crystal  system  theory  remark  result
clean Cu(111)  reaction Ru(EtCp)2 → C14H17Ru* + H* (by C-H scission; Ru(EtCp)2 = bis(ethylcyclopentadienyl)ruthenium) at a full inhibitor layer of 3-hexyne (bound by hexyne → C6H9* + ½ H2; 2.7 per nm²), less one molecule per cell,, surface cell area 1.48 nm²  r²SCAN+rVV10  the inhibitors move aside, over an unknown barrier  atoms-in-molecules (AIM) charge of the reacting Cu atom at the transition state 0.20 e; atoms-in-molecules (AIM) charge of the reacting C atom at the transition state -0.28 e; atoms-in-molecules (AIM) charge of the reacting H atom at the transition state -0.10 e
Cu2O(100) with 5.6 bridging OH per nm² (a model of copper's native oxide)  reaction AlMe3 → C3H8Al* + H* (by C-H scission; AlMe3 = trimethylaluminium), 1.43 nm² cell  r²SCAN+rVV10  -  atoms-in-molecules (AIM) charge of the reacting Cu atom at the transition state 0.46 e; atoms-in-molecules (AIM) charge of the reacting O atom at the transition state -1.18 e; atoms-in-molecules (AIM) charge of the reacting C atom at the transition state -1.03 e; atoms-in-molecules (AIM) charge of the reacting H atom at the transition state 0.51 e